Computed values

At the transition-state theory on optB88-vdW//r2SCAN+rVV10 (no better than guessing on published processes) level, the initial uptake of bis(ethylcyclopentadienyl)ruthenium after the inhibitor methanesulfonic acid (100 Pa; a layer with a one-molecule gap in each cell wherever it stays, which leaves SiOCH with none) on bare Cu(111) versus methylated amorphous SiO2 (a model of SiOCH), with 2.8 Si-CH3 and 1.4 OH per nm² (precursor at 10 Pa) (remark: r2SCAN+rVV10 missed its lab check on sticking probabilities; first steps on ideal surfaces, not a film's selectivity; one patch of a glass that a learned potential made; the limits are for a further step that takes 1 s or no time; the slab may have a lower form; this approach missed its lab check on selectivity; uptake on Cu(111) is rough; uptake on SiOCH may be too high) shows a lower limit of log10 of the uptake-rate ratio Cu(111)/SiOCH at 150 °C of 0.3 and a log10(uptake rate on Cu(111) / uptake rate on SiOCH) at 150 °C, upper limit of 4.0.